We ran PBE on ordered Sn0.2Si0.8C in Cm and found that its energy of formation is -0.01 eV/atom.

When Pt3NiS4 in Pmmm is calculated with SevenNet-0 (machine-learned potential), the energy of formation is -0.41 eV/atom.

We ran revPBE+D3(BJ) on rock-salt CsBr in Fm-3m (remark: doubtful: it includes the strain energy of another functional's geometry) and found that its energy of formation is -2.01 eV/atom. Measurements on CsBr (CsCl type, Pm-3m) find a formation enthalpy of -94.3 kcal/mol, or -2.04 eV/atom (298 K).

When Ba3Zr2SnO9 in Cmmm is calculated with TPSS (remark: doubtful: it includes the strain energy of another functional's geometry), the energy of formation is -3.04 eV/atom.

We ran LAK on CdSnO3 in C2/m (remark: doubtful: it includes the strain energy of another functional's geometry) and found that its energy of formation is -1.68 eV/atom.

When CdZnCl4 in P2/m is calculated with PBE (remark: doubtful: it includes the strain energy of another functional's geometry), the energy of formation is -1.08 eV/atom.

We ran PBE on BiSbTe4 in C2/m (remark: doubtful: it includes the strain energy of another functional's geometry) and found that its energy of formation is -0.04 eV/atom.

When Fe3PtPd2 in P4/mmm is calculated with PBEsol (remark: doubtful: it includes the strain energy of another functional's geometry), the energy of formation is -0.09 eV/atom.

When ScInAlGaO6 in R3 is calculated with MACE-MPA-0 (machine-learned potential), the energy of formation is -2.60 eV/atom.

When ordered AlSb0.25P0.25As0.5 in Pm is calculated with WC (remark: doubtful: it includes the strain energy of another functional's geometry), the energy of formation is -0.37 eV/atom.

When TiBr3Cl in C2 is calculated with r2SCAN (remark: doubtful: it includes the strain energy of another functional's geometry), the energy of formation is -1.56 eV/atom.

We ran PBEsol on Al2CTe in R3m and found that its energy of formation is 0.08 eV/atom.